Simulation summary

Task: estimate the GGA-PBEsol result for Nb substituting for Ta in Ta4AlGe [P4/mcc] (1 in 16).
Answer: substitution energy -0.1 eV

Q: What does GGA-PBEsol give for Mo substituting for Ta in ScGe2TaO8 [I-4] (1 in 4)?
A: The substitution energy is 4.2 eV.